Simulation summary

With r2SCAN+rVV10, we obtain for the reaction Nb-O + HBr → Nb-Br + H-O of one molecule with one Nb-O bond in vitreous Nb2O5 (at one 2.01 Å bond picked as typical, with the attacked Nb bonded to 5 O, and the leaving O to 2 Nb at an angle of 141° to the bond) (remark: a learned potential made the glass; other bonds change too; the molecule splits at another bond first; the attacked bond doesn't fully break) a zero-point correction to the reaction energy (from the free gas and the empty glass) of 0.15 eV.

Calculations on Sr/Ge co-doped zinc-blende GaN (12.5% Sr and 12.5% Ge, as fractions of cation sites) (stress-free, one quasi-random Ga36Sr6Ge6N48 cell) with r2SCAN+rVV10 yield a volume per cation site of 24.44 Å³.

Calculations on the gas-phase protolysis Pt(MeCp)(CH3)3 + (CH3)2NNH2 → Pt(CH3N(CH3)NH)(MeCp)(CH3)2 + CH4 with ωB97M-V//ωB97X-D3(BJ) (remark: this method missed its lab check on activation energies) yield an activation enthalpy at 298 K (from separated reactants, singlet path) of 190.7 kJ/mol.

With r2SCAN, we obtain for an O atom (bonded to 2 In and 2 Zn; 2.70 Å from the defect) at interstitial H (charge -1; as H on metal; nearest metals In at 1.8 Å, In at 2.2 Å, Zn at 2.4 Å, Ga at 3.1 Å and Ga at 3.3 Å) in amorphous InGaZnO4 (remark: not checked against measurements; a learned potential made the glass; usually not the lowest form at this charge; includes a lasting rearrangement of the glass; without the cell's charged background, about 0.2 eV higher per unit of positive charge; with the core hole its sign may differ) an initial-state O 1s binding-energy shift (relative to its element's mean in the defect-free film) of -0.01 eV and an initial-state O 1s binding-energy shift (relative to the same atom without the defect) of -0.51 eV.